DFT results

compound; symmetry; case; method; result
Cs₂Y₂S₃Te; P3m1, no. 156; -4.5% (0001) biaxial strain, out-of-plane dimension fixed; DFT-r2SCAN; "E_strain 42.27 meV/atom; ⟨σ_∥⟩ (tension positive) -5.245 GPa"
CaPd2AsP3; Imm2; -1.2% biaxial strain in the (001) plane; DFT-PBEsol; "E_strain 3.721 meV/atom; ⟨σ_∥⟩ (tension positive) -2.613 GPa"
Sc₂GeSb₂Te₇; P-3m1, no. 164; +2% (0001) biaxial strain, out-of-plane dimension fixed; r²SCAN+rVV10; "E_strain 7.048 meV/atom; ⟨σ_∥⟩ (tension positive) 1.757 GPa"
cassiterite (SnO₂); -; ε_[110] = +0.8%, uniaxial; PET-OMat-S (machine-learned potential); "E_strain 0.734 meV/atom; tension-positive uniaxial stress 2.316 GPa"
TiSnS₄; P3m1, no. 156; -3% (0001) biaxial strain, out-of-plane dimension fixed; PET-OMat-S+D3(BJ) (machine-learned potential); "E_strain 20.79 meV/atom; ⟨σ_∥⟩ (tension positive) -5.660 GPa"
MgTiCuZn; F-43m, no. 216; (110)-plane biaxial strain: +3%; SevenNet-l3i5 (machine-learned potential); "E_strain 12.53 meV/atom; ⟨σ_∥⟩ (tension positive) 4.050 GPa"
CdZn₄SeTe₄; R3m, no. 160; (10-10)-plane biaxial strain: +2.4%; Stillinger-Weber (force field); "E_strain 8.740 meV/atom; ⟨σ_∥⟩ (tension positive) 2.074 GPa"
AgCuGa₂O₄; P-6m2, no. 187; (0001)-plane biaxial strain: -2.4%; DFT-r2SCAN; "E_strain 13.91 meV/atom; ⟨σ_∥⟩ (tension positive) -8.516 GPa"
cubic BAs; -; ε_[110] = -0.8%, uniaxial; PET-OMat-S (machine-learned potential); "E_strain 0.908 meV/atom; tension-positive uniaxial stress -2.465 GPa"
CuNbO₃; C2/m, no. 12; (001)-plane biaxial strain: -1%; DFT-PBEsol; "E_strain 0.707 meV/atom; ⟨σ_∥⟩ (tension positive) -0.823 GPa"
Cd₂Mg₃S₂Te₃; R3m, no. 160; +2% (0001) biaxial strain, out-of-plane dimension fixed; DFT-r2SCAN; "E_strain 7.280 meV/atom; ⟨σ_∥⟩ (tension positive) 1.863 GPa"
CsTiO₆Cl; P312, no. 149; +2.4% (0001) biaxial strain, out-of-plane dimension fixed; PET-OMAD-S (machine-learned potential); "E_strain 13.45 meV/atom; ⟨σ_∥⟩ (tension positive) 5.657 GPa"
Sn3Pb2Si3; P3m1; +0.5% biaxial strain in the (10-10) plane; DFT-PBEsol; "E_strain 0.487 meV/atom; ⟨σ_∥⟩ (tension positive) 0.511 GPa"
15R-ZnS; R3m; +3.6% uniaxial strain along [11-20], other dimensions held; DFT-r2SCAN; "E_strain 9.652 meV/atom; tension-positive uniaxial stress 4.269 GPa"
LaLuNb2O8; Cm; -2% biaxial strain in the (001) plane; DFT-PBEsol; "E_strain 7.582 meV/atom; ⟨σ_∥⟩ (tension positive) -4.563 GPa"
Ba₂Ag₂S₂Se; C2/m, no. 12; (001)-plane biaxial strain: -1.5%; DFT-r2SCAN; "E_strain 3.801 meV/atom; ⟨σ_∥⟩ (tension positive) -1.439 GPa"
Cs₂KNaOI₂; Immm, no. 71; (001)-plane biaxial strain: -2.4%; DFT-PBEsol; "E_strain 6.188 meV/atom; ⟨σ_∥⟩ (tension positive) -1.205 GPa"
GaAl₅N₆; P3m1, no. 156; ε_[0001] = -2%, uniaxial; DFT-PBEsol; "E_strain 5.524 meV/atom; tension-positive uniaxial stress -8.192 GPa"
CoPd₅; P-62m, no. 189; (10-10)-plane biaxial strain: +2.25%; PET-OMat-S (machine-learned potential); "E_strain 10.68 meV/atom; ⟨σ_∥⟩ (tension positive) 5.165 GPa"
antiperovskite Ca3SnO; Pm-3m; -3% uniaxial strain along [111]; r²SCAN+SOC; "E_strain 8.076 meV/atom; tension-positive uniaxial stress -4.005 GPa"
TaNbO₂Br₄I₂; Cm, no. 8; ε_[001] = -0.8%, uniaxial; rVV10; "E_strain 0.121 meV/atom; tension-positive uniaxial stress -0.154 GPa"
Ta; Im-3m; -0.5% biaxial strain in the (111) plane; EAM (force field); "E_strain 0.886 meV/atom; ⟨σ_∥⟩ (tension positive) -1.574 GPa"
Ca₃N₂; P-3m1, no. 164; +2.4% (10-10) biaxial strain, out-of-plane dimension fixed; SOGGA; "E_strain 7.959 meV/atom; ⟨σ_∥⟩ (tension positive) 3.184 GPa"
Hg₂Te₂Se₃S; Cm, no. 8; (001)-plane biaxial strain: -0.75%; rVV10; "E_strain 0.939 meV/atom; ⟨σ_∥⟩ (tension positive) -0.727 GPa"